DFT results

1. InLiO(110) surface (P4/mmm), 8.3 Å film: LDA density of states within about 0.2 eV of the Fermi level 0.157 states/eV per atom